First-principles data

formula & space group & theory & volume [Å³ per atom] \\
\hline
GaCuCs2Cl6 & Fm-3m, cubic & PBEsol & 24.2 \\
spinel cobalt rhodite & - & PBE+U & 11.3 \\